Formula & Symmetry & Theory & Average volume per atom [Å³/atom] \\
\hline
tetragonal RuS & P4/nmm, tetragonal & r2SCAN+rVV10+SOC & 17.9 \\
tetragonal GaAl4Sb5 & I-4m2, tetragonal & PET-MAD-S 1.6 (machine-learned potential) & 29.4 \\
monoclinic Cd2Ge2PBi3 & C2, monoclinic & PET-OMat-S (machine-learned potential) & 32.5 \\
orthorhombic Ra4TeSH4 & Cmmm, orthorhombic & vdW-DF2 & 29.5 \\